DFT results

When one H2 molecule in Ga2O3 in the amorphous state is calculated with r2SCAN+rVV10 (remark: not checked against measurements; a learned potential made the glass; for the intact gas, which may also react with the glass; in some cells a lower site may be missing), the barrier to diffusion (highest point of the easiest path through the glass, relative to the lowest site, median over 5 cells) is 1.80 eV and the barrier to diffusion with zero-point energy (highest point of the easiest path through the glass, relative to the lowest site, median over 5 cells) is 1.87 eV.
When one NH3 molecule in hydrogenated amorphous silicon carbonitride (a-SiCN:H, 21 at.% H, Si46N32C26H28 cell) (at one cell's bottleneck, in a ring of 11 Si, 5 C and 6 N atoms, centred 1.79 Å from the nearest atom of the undisturbed glass, closest contact H to N 1.85 Å) is calculated with PBE0-D3(BJ) on r2SCAN+rVV10 geometries (remark: not checked against measurements; the glass is a bond-switching model; for the intact gas, which may also react with the glass; counted from a lower form of the glass), the barrier to diffusion (highest point of the easiest path through the glass, relative to the lowest site) is 2.22 eV.
When one NH3 molecule in B- and P-doped silica glass with B:P:Si = 3:2:14 (simulated as Si28B6P4O75) is calculated with r2SCAN on r2SCAN+rVV10 geometries (remark: not checked against measurements; the glass is a bond-switching model; in some cells a lower path may be missing, or a structure isn't fully relaxed, or the barrier is only a lower bound for its path), the barrier to diffusion (highest point of the easiest path through the glass, relative to the lowest site, median over 5 cells) is 1.55 eV.
When one Kr atom in a-SiBCN (8 at.% H, Si28B24N54C8H10 supercell) (at one cell's bottleneck, in a ring of 8 Si, 3 B and 11 N atoms, centred 1.94 Å from the nearest atom of the undisturbed glass, closest contact Kr to H 2.37 Å) is calculated with r2SCAN+rVV10 (remark: not checked against measurements; the glass is a bond-switching model; counted from a lower form of the glass), the barrier to diffusion (highest point of the easiest path through the glass, relative to the lowest site) is 2.49 eV.
When one Ne atom in amorphous sp²-BN (at one cell's bottleneck, in a ring of 6 B and 6 N atoms, centred 1.88 Å from the nearest atom of the undisturbed glass, closest contact Ne to B 2.17 Å) is calculated with rev-vdW-DF2 on r2SCAN+rVV10 geometries (remark: not checked against measurements; the glass is a bond-switching model; counted from a lower form of the glass), the barrier to diffusion (highest point of the easiest path through the glass, relative to the lowest site) is 3.20 eV.
When one H2O molecule in HfAl2O5 in the amorphous state (at one cell's bottleneck, centred 1.73 Å from the nearest atom of the undisturbed glass, closest contact H to O 1.30 Å) is calculated with rev-vdW-DF2 on r2SCAN+rVV10 geometries (remark: not checked against measurements; a learned potential made the glass; for the intact gas, which may also react with the glass; counted from a lower form of the glass), the barrier to diffusion (highest point of the easiest path through the glass, relative to the lowest site) is 2.14 eV.
When one Ne atom in amorphous AlN (at one cell's bottleneck, in a ring of 4 Al and 4 N atoms, centred 1.85 Å from the nearest atom of the undisturbed glass, closest contact Ne to Al 1.99 Å) is calculated with r2SCAN+rVV10 (remark: not checked against measurements; a learned potential made the glass; bonds of the glass change; counted from a lower form of the glass), the barrier to diffusion (highest point of the easiest path through the glass, relative to the lowest site) is 2.78 eV.
When one triplet O2 molecule in Al2SiO5 in the amorphous state is calculated with r2SCAN on r2SCAN+rVV10 geometries (remark: not checked against measurements; a learned potential made the glass; the search can miss sites where the gas takes an electron or reacts; in some cells counted from a lower form of the glass), the barrier to diffusion (highest point of the easiest path through the glass, relative to the lowest site, median over 5 cells) is 2.12 eV.